r2SCAN+U gives TaVO4 (space group C2/m) a gravimetric heat capacity at constant volume (298 K) of 0.376 J/g·K.